First-principles data

compound & case & method & remark & result \\
\hline
amorphous MgSiO$_3$ network & reaction Si-O + H2 → Si-H + H-O of one molecule with one Si-O bond, at a representative 1.73 Å Si–O bond, with the attacked Si coordinated by 4 O, and the leaving O by 2 Si and 1 Mg at 94° and 158° to that bond & PBE0-D3(BJ) on r²SCAN+rVV10 geometries & the same calculation in r2SCAN+rVV10 missed its lab check on reaction energies; a learned potential made the glass; other bonds change too; the search is unsure in glasses with a metal & reaction energy relative to the gas-phase molecule and the pristine glass (negative = exothermic) 1.55 eV \\
amorphous phase of In-Ga-Zn-O with 5:1:6 cation stoichiometry & In atom (bonded to 5 O; 3.51 Å from the defect) at an O vacancy holding one H (charge +1; as H on metal; the missing O was bonded to 3 In; nearest metals In at 2.1 Å, In at 2.3 Å, In at 2.5 Å, Zn at 3.4 Å and In at 3.5 Å) & DFT (r2SCAN) & such values missed their lab check, which had only other elements; a learned potential made the glass & ¹¹⁵In quadrupolar coupling constant C_Q -143 MHz; EFG asymmetry parameter η 0.27 \\
Mo(110)/w-Al$_{0.67}$Sc$_{0.33}$N(0001)/Mo(110) capacitor in short circuit & 8 cation planes thick, ordered alloy with zigzag chains of the rarer cation, bcc Mo strained to fit the film, abrupt single-domain model, polarized from bottom to top, with one N moved from the film's outermost layer into the electrode at the bottom interface, one per 83 Å², neutral cell, planes counted from the interface that the polarization points away from & r²SCAN+rVV10 & not checked against measurements & local cation–anion polar displacement normal to the interface at cation plane 7 0.51 Å; local cation–anion polar displacement normal to the interface at cation plane 8 0.54 Å \\
F/W(100) with 10.0 F atoms nm⁻² adsorbed on the originally clean surface & surface unit cell of 0.80 nm² & r²SCAN+rVV10 & r2SCAN+rVV10's magnetism here may be an artefact & number of severed backbonds in the slab cell 0 \\